Calculated properties

At the r2SCAN, on the structure from r2SCANh, of the electrons alone, at long wavelengths level, Na3AgS2 in Ibam, No. 72 shows an index of refraction computed with r²SCAN of 1.951 and an optical birefringence from the r2SCAN functional of 0.024.
At the r2SCAN, on the structure from r2SCAN, of the electrons alone, at long wavelengths level, Na2Bi2Al2O7 in P-3, No. 147 shows an index of refraction computed with r²SCAN of 1.830 and an optical birefringence from the r2SCAN functional of 0.147.
At the r2SCAN, on the structure from HSE06, of the electrons alone, at long wavelengths level, Sr3Al2P4 in C2/c shows an index of refraction computed with r²SCAN of 2.700 and an optical birefringence from the r2SCAN functional of 0.120.
According to r2SCAN, on the structure from HSEsol, of the electrons alone, at long wavelengths, Na2CdGeSe4 in I-4, No. 82 has an index of refraction computed with r²SCAN of 2.200 and an optical birefringence from the r2SCAN functional of 0.029.
At the r2SCAN, on the structure from HSE06, of the electrons alone, at long wavelengths level, YCu3Se3 in R-3, No. 148 shows an index of refraction computed with r²SCAN of 3.109 and an optical birefringence from the r2SCAN functional of 0.179.
At the r2SCAN, on the structure from HSE06, of the electrons alone, at long wavelengths level, LuCu3S3 in R-3, No. 148 shows an index of refraction computed with r²SCAN of 2.917 and an optical birefringence from the r2SCAN functional of 0.143.
According to r2SCAN, on the structure from r2SCAN+rVV10, of the electrons alone, BeCN2 in Cm, No. 8 has an index of refraction computed with r²SCAN of 1.877 and an optical birefringence from the r2SCAN functional of 0.564.
At the r2SCAN, on the structure from r2SCAN, of the electrons alone, at long wavelengths level, ZrTaN3 in Pnma, No. 62 shows an index of refraction computed with r²SCAN of 3.398 and an optical birefringence from the r2SCAN functional of 0.264.
At the r2SCAN, on the structure from HSEsol, of the electrons alone, at long wavelengths level, Ca2PdN2 in Cmc2_1, No. 36 shows an index of refraction computed with r²SCAN of 2.918 and an optical birefringence from the r2SCAN functional of 0.585.
At the r2SCAN, on the structure from r2SCAN, of the electrons alone, at long wavelengths level, CuB5S4 in I-4 shows an index of refraction computed with r²SCAN of 2.963 and an optical birefringence from the r2SCAN functional of 0.036.
At the r2SCAN, on the structure from r2SCAN+rVV10, of the electrons alone, at long wavelengths level, Na2Cu2TiS4 in P4_2/mcm, No. 132 shows an index of refraction computed with r²SCAN of 2.338 and an optical birefringence from the r2SCAN functional of 0.311.
At the r2SCAN, on the structure from HSEsol, of the electrons alone, at long wavelengths level, Rb2CuP3S9 in P1, No. 1 shows an index of refraction computed with r²SCAN of 1.889 and an optical birefringence from the r2SCAN functional of 0.191.
At the r2SCAN, on the structure from r2SCAN+rVV10, of the electrons alone level, LaH(CN2) in P2_1/m, No. 11 shows an index of refraction computed with r²SCAN of 2.184 and an optical birefringence from the r2SCAN functional of 0.578.
At the r2SCAN, on the structure from r2SCAN, of the electrons alone, at long wavelengths level, Be2PtS3 in P-4m2, No. 115 shows an index of refraction computed with r²SCAN of 2.655 and an optical birefringence from the r2SCAN functional of 0.065.
According to r2SCAN, on the structure from HSE06, of the electrons alone, at long wavelengths, Cu3ScS3 in P-31m, No. 162 has an index of refraction computed with r²SCAN of 3.223 and an optical birefringence from the r2SCAN functional of 0.235.
At the r2SCAN, on the structure from r2SCAN, of the electrons alone level, LuHfHO3 in P2_1, No. 4 shows an index of refraction computed with r²SCAN of 2.089 and an optical birefringence from the r2SCAN functional of 0.064.
At the r2SCAN, on the structure from HSEsol, of the electrons alone, at long wavelengths level, sulvanite Cu3NbS4 shows an index of refraction computed with r²SCAN of 2.455 and an optical birefringence from the r2SCAN functional of 0.000.
According to r2SCAN, on the structure from r2SCAN+rVV10, of the electrons alone, KN3 in C2/m, No. 12 has an index of refraction computed with r²SCAN of 1.583 and an optical birefringence from the r2SCAN functional of 0.404. In experiments on KN3 (I4/mcm), the size of the birefringence is 0.14 (at 589 nm, approximate value).